When the gas-phase dissociative electron attachment e⁻ + Ta(NtBu)Br → Ta(NtBu)⁻ + Br is calculated with PBE0-D3(BJ)//ωB97X-D3(BJ) (remark: not checked against measurements; a ground state's spin is unsure), the thermochemical threshold energy at 0 K is 3.44 eV.
We ran B2GP-PLYP-D3(BJ)//ωB97X-D3(BJ) on gaseous SnHI3 (name: hydridotriiodotin) (remark: not checked against measurements) and found that its vertical ionization energy is 9.55 eV, its adiabatic ionization energy is 9.06 eV and its adiabatic electron affinity is 2.24 eV.
We ran a mean-field microkinetic model on r²SCAN+rVV10//rev-vdW-DF2 (worse than guessing on published processes) on the thermal ALD recipe for Ir on Ir(111) (Ir(acac)3 dose, purge, NH3 dose, purge) (doses: 10 Pa for 2 s then 100 Pa for 10 s, with 5 s purges, acac: acetylacetonate) (remark: this model missed its lab check; the model has no sink for the precursor's carbon, so any that stays limits growth; no sign that the precursor is stable) and found that its highest temperature of the ALD window (scanned from 50 to 400 °C) is 400 °C.
We ran rev-vdW-DF2 on the decomposition of CH2CHCHCCH2* into CH2CCHCCH2* and H* over Ni/Si-terminated NiSi(010) (lattice constants ordered b < a < c) (remark: this method missed its lab check; only an estimate, as no saddle converged) and found that its activation barrier from the adsorbed reactant is 1.00 eV and its energy of the transition state relative to the gas-phase reactant is -2.39 eV.
When CH2OH(a) → CH2(a) + OH(a) on the ruthenium (10-11) surface is calculated with harmonic transition-state theory on rev-vdW-DF2 (remark: this method missed its lab check on barriers), the log10 of the forward rate constant in s⁻¹ (200 °C) is 8.7, the log10 of the forward rate constant in s⁻¹ (300 °C) is 9.5, the log10 of the forward rate constant in s⁻¹ (400 °C) is 10.0 and the log10 of the backward rate constant in s⁻¹ (300 °C, per site at unit coverages) is -1.9.
When Si on La's site in hexagonal La2O3 (P-3m1) (charge -1, atom: O with 1 Si at 1.82 Å and 5 La at 2.59 to 2.97 Å, 1.8 Å from the defect) is calculated with HSE06 ΔSCF on r²SCAN geometries (remark: such values missed their lab check), the core-level O 1s binding-energy shift (relative to the same site in the perfect crystal) is 0.89 eV and the core-level O 1s binding-energy shift (relative to the mean over O's sites in the perfect crystal) is 0.63 eV.
When an O atom (in C2F3O2; bonded to C; accepting 2 H bonds from O) of reacted CF3COOH (split into C2F3O2 (on Al) and H (on O)) on a-Al2O3 (7.2 OH/nm²) (areal coverage of 0.90 per square nanometer) is calculated with PBEsol ΔSCF on r²SCAN+rVV10 geometries (remark: its lab check passed, but had no case like this; one small patch, and a learned potential made the glass; the surface is metastable, as it has a lower form; other products may be lower), the core-level O 1s binding energy (from the vacuum level of the adsorbate-free surface, calibrated to one measured line) is 537.78 eV and the core-level O 1s binding-energy shift (relative to the substrate's own line) is 1.74 eV.
When the gas-phase dissociation Ir(C5Me5)(CO)2 → Ir(C5Me5)(CO) + CO is calculated with r²SCAN-D4//ωB97X-D3(BJ) (remark: not checked against measurements; a ground state's spin is unsure), the bond dissociation energy at 0 K is 3.01 eV.